Task: estimate the rev-vdW-DF2 result for AlB2-type yttrium diboride.
Answer: density of states within about 0.2 eV of the Fermi level 0.325 states/eV per atom and mean Fermi velocity 6.026 10⁵ m/s

Q: What does vdW-DF-cx give for hexagonal ZrTaCu2 intermetallic (P-6m2, no. 187)?
A: The density of states within about 0.2 eV of the Fermi level is 0.626 states/eV per atom.

Task: estimate the revPBE result for bcc vanadium metal.
Answer: density of states within about 0.2 eV of the Fermi level 1.709 states/eV per atom and mean Fermi velocity 4.088 10⁵ m/s

Q: What does WC give for EuGe2-type CaSi2 (P-3m1)?
A: The density of states within about 0.2 eV of the Fermi level is 0.197 states/eV per atom and the mean Fermi velocity is 6.452 10⁵ m/s.

Task: estimate the DFT (PBEsol) result for tetragonal TiAgNiAl intermetallic (P4mm, no. 99).
Answer: density of states within about 0.2 eV of the Fermi level 0.891 states/eV per atom, mean Fermi velocity 3.555 10⁵ m/s, spin polarisation near the Fermi level 2.55 %, largest spin moment on one atom 0.256 μB, Drude plasma energy (mean over directions) 5.272 eV and Drude plasma energy (in the basal plane) 5.754 eV

Task: estimate the DFT (PBE) result for tetragonal LaIrSi3 (lanthanum iridium silicide) (I4mm, no. 107) (-2% (001) biaxial strain).
Answer: density of states within about 0.2 eV of the Fermi level 0.314 states/eV per atom, energy relative to the unstrained cell 10.41 meV/atom and mean in-plane stress, positive in tension -4.676 GPa

Task: estimate the DFT (PBE) result for L12 Pt3In (Pm-3m, no. 221) (-0.5% (001) biaxial strain).
Answer: density of states within about 0.2 eV of the Fermi level 0.732 states/eV per atom and mean Fermi velocity 4.010 10⁵ m/s

Task: estimate the DFT (r2SCAN) result for CsCl-type LaAg.
Answer: density of states within about 0.2 eV of the Fermi level 0.857 states/eV per atom, mean Fermi velocity 5.283 10⁵ m/s, Drude plasma energy (mean over directions) 5.062 eV and resistivity times mean free path, ρλ (mean over directions) 12.29 10⁻¹⁶ Ω m²

Q: What does DFT (r2SCAN) give for hexagonal HfMoN2 (hafnium molybdenum nitride) (P-6m2, no. 187)?
A: The density of states within about 0.2 eV of the Fermi level is 0.546 states/eV per atom, the mean Fermi velocity is 2.583 10⁵ m/s, the shear modulus (Hill average) is 138.8 GPa, the Young's modulus (Hill average) is 361.4 GPa, the elastic constant C11 is 499.5 GPa and the elastic constant C12 is 197.6 GPa.

Task: estimate the DFT-LDA result for C15 ZrMo2.
Answer: density of states within about 0.2 eV of the Fermi level 0.543 states/eV per atom

Q: What does PBEsol+SOC give for rhombohedral Sb (R-3m) (at 2 GPa) (remark: doubtful)?
A: The density of states within about 0.2 eV of the Fermi level is 0.106 states/eV per atom.

Task: estimate the DFT-LDA result for tetragonal NbSiAs (P4/nmm, no. 129) (-1.2% (001) biaxial strain).
Answer: density of states within about 0.2 eV of the Fermi level 0.187 states/eV per atom

Task: estimate the DFT (r2SCAN) result for cubic LaTl intermetallic (Pm-3m, no. 221) (same cell size and shape as CaTl).
Answer: density of states within about 0.2 eV of the Fermi level 0.811 states/eV per atom and mean Fermi velocity 2.816 10⁵ m/s

Q: What does DFT-LDA give for 211 MAX phase Nb2AlC (-1.5% (10-10) biaxial strain)?
A: The density of states within about 0.2 eV of the Fermi level is 0.394 states/eV per atom.

Task: estimate the DFT (PBEsol) result for PtCu2 (Immm).
Answer: density of states within about 0.2 eV of the Fermi level 0.416 states/eV per atom, mean Fermi velocity 6.391 10⁵ m/s, shear modulus (Hill average) 61.35 GPa, Young's modulus (Hill average) 167.2 GPa, Poisson's ratio (Hill average) 0.363 and longitudinal speed of sound in a polycrystal 4.511 km/s

Q: What does DFT (r2SCAN) give for Y2C (R-3m)?
A: The density of states within about 0.2 eV of the Fermi level is 0.773 states/eV per atom, the mean Fermi velocity is 2.290 10⁵ m/s, the Drude plasma energy (mean over directions) is 2.310 eV, the Drude plasma energy (in the basal plane) is 2.644 eV, the Drude plasma energy (along c) is 1.422 eV and the resistivity times mean free path, ρλ (mean over directions) is 21.16 10⁻¹⁶ Ω m².

Task: estimate the DFT (PBEsol) result for rutile iridium dioxide.
Answer: density of states within about 0.2 eV of the Fermi level 0.474 states/eV per atom, Drude plasma energy (mean over directions) 3.949 eV, Drude plasma energy (in the basal plane) 4.245 eV, Drude plasma energy (along c) 3.280 eV, resistivity times mean free path, ρλ (mean over directions) 11.87 10⁻¹⁶ Ω m² and resistivity times mean free path, ρλ (in the basal plane) 10.71 10⁻¹⁶ Ω m²

Task: estimate the DFT (r2SCAN) result for HfNbC2 (P-3m1) (on the lattice of TaNbC2).
Answer: density of states within about 0.2 eV of the Fermi level 0.292 states/eV per atom and mean Fermi velocity 5.851 10⁵ m/s

Task: estimate the DFT (r2SCAN) result for trigonal TiRhAl2 intermetallic (P3m1, no. 156).
Answer: density of states within about 0.2 eV of the Fermi level 0.919 states/eV per atom, mean Fermi velocity 2.166 10⁵ m/s, shear modulus (Hill average) 61.39 GPa, Young's modulus (Hill average) 158.7 GPa, elastic constant C11 185.1 GPa and elastic constant C12 66.97 GPa

Q: What does DFT (r2SCAN) give for TaW2 (I4/mmm)?
A: The density of states within about 0.2 eV of the Fermi level is 0.381 states/eV per atom, the mean Fermi velocity is 7.885 10⁵ m/s, the shear modulus (Hill average) is 124.6 GPa, the Young's modulus (Hill average) is 325.0 GPa, the elastic constant C11 is 474.9 GPa and the elastic constant C12 is 182.2 GPa.

Task: estimate the DFT (PBEsol) result for bcc potassium metal.
Answer: density of states within about 0.2 eV of the Fermi level 0.735 states/eV per atom, mean Fermi velocity 8.368 10⁵ m/s, Drude plasma energy (mean over directions) 4.236 eV and resistivity times mean free path, ρλ (mean over directions) 21.71 10⁻¹⁶ Ω m²
When it is measured, the plasma energy is 3.94 eV (from optical plasma edge, core polarisation neglected).

Task: estimate the DFT (PBEsol) result for monoclinic CuAl intermetallic (P2/m, no. 10).
Answer: density of states within about 0.2 eV of the Fermi level 0.325 states/eV per atom

Q: What does DFT (PBEsol) give for rock salt tin monoarsenide (Fm-3m, no. 225) (P = 3 GPa)?
A: The density of states within about 0.2 eV of the Fermi level is 0.307 states/eV per atom, the mean Fermi velocity is 15.19 10⁵ m/s, the Drude plasma energy (mean over directions) is 9.136 eV and the resistivity times mean free path, ρλ (mean over directions) is 9.021 10⁻¹⁶ Ω m².

Task: estimate the WC result for bct elemental tin (I4/mmm, no. 139).
Answer: density of states within about 0.2 eV of the Fermi level 0.532 states/eV per atom, mean Fermi velocity 15.41 10⁵ m/s, Drude plasma energy (mean over directions) 11.43 eV, Drude plasma energy (in the basal plane) 11.67 eV, Drude plasma energy (along c) 10.92 eV and resistivity times mean free path, ρλ (mean over directions) 5.974 10⁻¹⁶ Ω m²

Task: estimate the WC result for hexagonal Ta2TiCN2 (P-6m2, no. 187).
Answer: density of states within about 0.2 eV of the Fermi level 0.697 states/eV per atom

Task: estimate the DFT (PBEsol) result for hexagonal nickel monosulfide (uniaxially strained by -2.4% along [1-100]).
Answer: density of states within about 0.2 eV of the Fermi level 0.604 states/eV per atom, Drude plasma energy (mean over directions) 4.689 eV, resistivity times mean free path, ρλ (mean over directions) 10.12 10⁻¹⁶ Ω m², energy relative to the unstrained cell 1.845 meV/atom and uniaxial stress, positive in tension -2.074 GPa

Task: estimate the DFT (r2SCAN) result for cubic Be2Ge (beryllium germanide) (Fm-3m, no. 225).
Answer: density of states within about 0.2 eV of the Fermi level 0.077 states/eV per atom

Task: estimate the DFT (PBE) result for D022 VAl3 (I4/mmm) (-2.4% uniaxial strain along [110], other dimensions held) (remark: doubtful).
Answer: density of states within about 0.2 eV of the Fermi level 0.190 states/eV per atom

Task: estimate the DFT (PBE) result for Ti2InC MAX phase (+2% (0001) biaxial strain).
Answer: density of states within about 0.2 eV of the Fermi level 0.312 states/eV per atom

Q: What does DFT (PBEsol) give for fluorite-type platinum dialuminide (P = 1.5 GPa)?
A: The density of states within about 0.2 eV of the Fermi level is 0.389 states/eV per atom, the mean Fermi velocity is 9.953 10⁵ m/s, the Drude plasma energy (mean over directions) is 8.010 eV and the resistivity times mean free path, ρλ (mean over directions) is 8.159 10⁻¹⁶ Ω m².

Task: estimate the DFT (PBEsol) result for tetragonal TaNi3 intermetallic (I4/mmm, no. 139) (same cell size and shape as TaGa3).
Answer: density of states within about 0.2 eV of the Fermi level 0.544 states/eV per atom, mean Fermi velocity 3.425 10⁵ m/s, largest spin moment on one atom 0.000 μB, Drude plasma energy (mean over directions) 3.639 eV, Drude plasma energy (in the basal plane) 4.015 eV and Drude plasma energy (along c) 2.735 eV

Task: estimate the DFT (r2SCAN) result for trigonal HfNbSi (hafnium niobium silicide) (P3m1, no. 156).
Answer: density of states within about 0.2 eV of the Fermi level 0.581 states/eV per atom, mean Fermi velocity 4.697 10⁵ m/s, shear modulus (Hill average) 48.60 GPa, Young's modulus (Hill average) 129.7 GPa, elastic constant C11 196.1 GPa and elastic constant C12 75.60 GPa